Computed values

clean Al(110) + 6.7 Br/nm², recoil ejection of AlBr from the surface, AlBr incl. shared ligands, outward surface-normal recoil of 3.651 eV (one trajectory), 7 Al-Al, 1 Al-Br, 1 Br-Al surface bonds, Al 2.24 Å below the top atom, 0.90 nm² cell, 0 K | r²SCAN molecular dynamics | F_restoring on AlBr at t = 22.71 fs: 2.26 eV/Å | F_restoring on AlBr at t = 46.06 fs: 1.07 eV/Å | F_restoring on AlBr at t = 71.76 fs: -0.20 eV/Å | F_restoring on AlBr at t = 102.48 fs: 0.47 eV/Å | F_restoring on AlBr at t = 129.75 fs: 0.47 eV/Å | F_restoring on AlBr at t = 160.92 fs: 0.81 eV/Å
gaseous AsEt, name: ethylarsenic | binary-encounter-Bethe (BEB) theory on G0W0 levels//ωB97X-D3(BJ) (remark: not checked against measurements) | Maxwellian electron-impact ionization rate coefficient at T_e = 2 eV: 5.4e-16 m³/s | Maxwellian electron-impact ionization rate coefficient at T_e = 3 eV: 3.5e-15 m³/s | Maxwellian electron-impact ionization rate coefficient at T_e = 5 eV: 1.9e-14 m³/s | Maxwellian electron-impact ionization rate coefficient at T_e = 10 eV: 8.5e-14 m³/s